DFT results

Crystal; Space group; Method; Modulus of rigidity (G) [GPa]; Young modulus [GPa]
monoclinic YAuTe2; Cm, #8; r2SCAN+rVV10; 19; 49
CaZr20Nb6N27; Fm-3m; r2SCAN meta-GGA; 132; 341
rhombohedral Sc2Zr10Ga4C7Br; R-3m, #166; DFT (PBEsol); 95; 232
CaCdO2; R-3m; r2SCAN meta-GGA; 60; 156
orthorhombic BeCr2O4; Pnma, #62; r2SCAN+U; 127; 321
orthorhombic YB3O6; Ibam, #72; r2SCAN meta-GGA; 65; 171
monoclinic SbSe2; C2/m, #12; r2SCAN+rVV10; 14; 36
orthorhombic ZrAs2; Pnma, #62; DFT (PBEsol); 78; 194
monoclinic Cs6Ag3BiTa2Te12; C2/c, #15; r2SCAN+rVV10; 6; 16
WS; P63/m; r2SCAN+D4; 22; 55
rhombohedral Si5As6O25; R3, #146; r2SCAN meta-GGA; 53; 128
tetragonal LiBaN; P42/mmc, #131; r2SCAN meta-GGA; 18; 48
tetragonal HfNb3Ge4Sb3Te; P4mm, #99; DFT (PBEsol); 81; 200
triclinic Gd16Si7O36(AsO4); P1, #1; r2SCAN meta-GGA; 52; 139
orthorhombic Mn3Fe2Ge2Si; Cmcm, #63; r2SCAN meta-GGA; 62; 159
monoclinic TlRhO2(OH)2; P21, #4; r2SCAN+rVV10; 58; 154
alpha-NaFeO2; R-3m, #166; r2SCAN+U+rVV10; 84; 207
monoclinic Sc2V2C3; C2/m, #12; r2SCAN meta-GGA; 100; 250
Hf2ZrTi2Os5Ir5Al5; C2; r2SCAN meta-GGA; 141; 355
trigonal Ti4Al2ON; P-3m1, #164; r2SCAN meta-GGA; 117; 284
WCo3Ge4; R3; r2SCAN meta-GGA; 64; 171
tetragonal CsPtCu5P2; P4/mmm, #123; DFT (PBEsol); 26; 66
Y3RuO7; C2221; r2SCAN meta-GGA; 83; 211
rhombohedral CoTiO3; R-3, #148; r2SCAN+U; 77; 204